1. KCuUSe3 (Cmcm): r2SCAN+rVV10 principal EFG component V_zz at the K site -0.31 ×10²¹ V/m², asymmetry parameter η of the K EFG tensor 0.72, absolute value of the nuclear quadrupole coupling constant of potassium 0.450 MHz, highest-frequency K NQR line 0.244 MHz, principal EFG component V_zz at the Cu site 0.41 ×10²¹ V/m², asymmetry parameter η of the Cu EFG tensor 0.99
2. PaAmO4 (P4/mmm): r2SCAN magnetization M 0.00 μB per atom
3. C21H17N (P-1): r2SCAN+rVV10 occupation n_2p per C atom 2.8, occupied C 2p band centre relative to the VBM -4.98 eV, occupation n_1s per H atom 0.7, occupied H 1s band centre relative to the VBM -5.75 eV, occupation n_2p per N atom 3.5, occupied N 2p band centre relative to the VBM -3.84 eV
4. Nd2Br3 (C2/m): r2SCAN+rVV10 electron effective mass along the b axis 0.75 m0, effective mass of electrons along the ab-plane normal 1.6 m0, a-axis electron effective mass 5.0 m0
5. C5H9Cl2N3 (P21/c): r2SCAN r2SCAN band gap without spin-orbit coupling 3.31 eV
6. CaIn2Bi5 (I4/mmm): r2SCAN+rVV10 principal EFG component V_zz at the Ca site -0.37 ×10²¹ V/m², asymmetry parameter η of the Ca EFG tensor 0.00, absolute value of the nuclear quadrupole coupling constant of calcium 0.363 MHz, highest-frequency Ca NQR line 0.078 MHz, principal EFG component V_zz at the In site 2.06 ×10²¹ V/m², asymmetry parameter η of the In EFG tensor 0.76
7. FeNi4Pt (Cmmm): r2SCAN reflectivity at 450 nm 65 %, reflectivity at 550 nm 67 %, reflectivity at 633 nm 67 %, reflectivity at 650 nm 67 %
8. SrLaGa2 (Amm2): r2SCAN C11 81.8 GPa, C12 23.0 GPa, C13 27.7 GPa, C22 78.2 GPa, C23 29.9 GPa, C33 48.1 GPa